Computed values

compound & symmetry & case & theory & remark & formation energy per atom [eV per atom] \\
\hline
HfZr3O8 & P-4m2 & - & DFT-PBEsol & - & -3.57 \\
tetragonal ZnCdSn2Se4 & No. 121 & - & PET-OMat-S (machine-learned potential) & - & -0.39 \\
trigonal Zn5BeTe6 & No. 156 & - & DFT-PBEsol & - & -0.37 \\
cubic SnCoPd2 & No. 216 & - & AM05 & doubtful: it includes the strain energy of another functional's geometry & -0.16 \\
Hf4ZrSTe9 & Cm & - & r²SCAN+rVV10 & - & -1.07 \\
rhombohedral CdSn3S2Se2 & No. 166 & - & MACE-MPA-0 (machine-learned potential) & - & -0.43 \\
orthorhombic In2Ga3As2Bi3 & No. 44 & - & SevenNet-0 (machine-learned potential) & - & -0.08 \\
tetragonal InMg2O4 & No. 139 & - & DFT-r2SCAN & - & -1.61 \\
La3Cd2Sn4 & C2/m & - & PET-OMAD-S (machine-learned potential) & - & -0.59 \\
trigonal ordered InTe0.5Se0.5 & No. 156 & ordering with P3m1 symmetry, 17% of pairs unlike & r²SCAN+D3(BJ) & - & -0.54 \\
monoclinic Be2Si2P3As & No. 6 & ordering with P1 symmetry, 50% of pairs unlike & DFT-PBEsol & - & -0.27 \\
orthorhombic ZnSn2PbTe4 & No. 25 & - & DFT-PBEsol & - & -0.23 \\